Calculated properties

amorphous HfO2 with 6.7 OH per nm², acetone adsorbed, 1.19 nm² cell, gas at 10 Pa / transition-state theory on rev-vdW-DF2//r2SCAN+rVV10 (remark: not checked against measurements; one patch of a glass that a learned potential made) / log10 of the equilibrium fractional coverage by the intact molecule at 250 °C, ignoring reactions: -5.2
a-SiO2 with a surface OH coverage of 4.1 per nm², reaction [C4H12NSi]* + Mo(MeCp)(CO)2(NO) → [C4H12NSi]Mo(MeCp)(CO)(NO)* + CO (Mo(MeCp)(CO)2(NO) = dicarbonyl(methylcyclopentadienyl)(nitrosyl)molybdenum) at a full inhibitor layer of bis(dimethylamino)dimethylsilane (bound by SiMe2(NMe2)2 + H* → SiC4H12N* + C2H7N; 2.1 per nm²), less one molecule per cell,, 1.45 nm² surface unit cell / optB88-vdW//r2SCAN+rVV10 (remark: not checked against measurements; one patch of a glass that a learned potential made; the reference layer relaxed to a lower form; the slab has a lower form) / ΔE_rxn (separated reactants → adsorbed products): 0.84 eV / reaction energy including product desorption, relative to the separated reactants: 0.84 eV